{"compound": "rhombohedral ZnInGaO4", "space_group": "R3m, rhombohedral", "system": "ordered model", "method": "r2SCAN meta-GGA", "on-site spring constant k_min of indium in the most compliant direction [eV/Å²]": 10.3}